Calculated properties

[B3LYP-D4/C-PCM with no outer waters] [WO₂(C₂O₄)(OH)₂]²⁻(aq), distorted octahedral, singlet, ligand bound by 2 carboxyl O; ligand, in any protonation state: oxalate: d(W–O_carboxyl) = 2.236 Å, tungsten–oxo bond distance = 1.748 Å, W–O distance to the hydroxido ligand = 1.968 Å